DFT results

- Sr3Al8 (Immm): r²SCAN nearest neighbours (Al–Al) 2.61 Å, nearest neighbours (Sr–Al) 3.40 Å
- Li3Mg2BrO6 (C2/m): r²SCAN nearest neighbours (Br–O) 2.00 Å, nearest neighbours (Mg–O) 2.08 Å, nearest neighbours (Li–O) 2.09 Å
- Sc4CoZn (#15): r²SCAN nearest neighbours (Sc–Co) 2.47 Å, nearest neighbours (Sc–Zn) 2.82 Å
- PdPt9Sn2 (#123): r²SCAN nearest neighbours (Pt–Sn) 2.79 Å, nearest neighbours (Pd–Pt) 2.80 Å, nearest neighbours (Pt–Pt) 2.80 Å
- low-temperature argyrodite Ag9GaSe6: r²SCAN nearest neighbours (Ga–Se) 2.37 Å, nearest neighbours (Ag–Se) 2.59 Å
- RhAl5 (#140): r²SCAN nearest neighbours (Rh–Al) 2.42 Å
- MgScVS4 (#74): r²SCAN nearest neighbours (Mg–S) 2.43 Å, nearest neighbours (V–S) 2.45 Å, nearest neighbours (Sc–S) 2.57 Å
- CaAu2Bi2 (#11): r2SCAN+rVV10 nearest neighbours (Au–Bi) 2.75 Å, nearest neighbours (Ca–Au) 2.95 Å